compound & space group & functional & remark & largest atomic moment [μB] & magnetisation [T] & size of the spin polarisation at Fermi level [%] & lead of parallel spins over the best other order [meV per magnetic atom] \\
\hline
triclinic MoCd$_{16}$Hg$_{15}$O$_{16}$Se$_{16}$ & P1 & r²SCAN & the magnetic order is undecided & 1.36 & 0.02 & 1 & -1 \\